DFT results

β-trisilicon tetranitride, substitutional Mn on the Si site (MnSi), charge -2, 5 unpaired electrons, no free-carrier scattering, 1e20 defects/cm³, averaged over directions
functional: r2SCAN + T-matrix and Boltzmann transport
remark: this method missed its lab check on dopants that give free carriers; the defect's scattering is probably a little low; leaves out scattering by the defect's spin or reorientation; may not be converged in the phonon mesh; this method makes the pure crystal's conductivity far too high
defect-induced thermal resistivity at room temperature: 8.7 m K/kW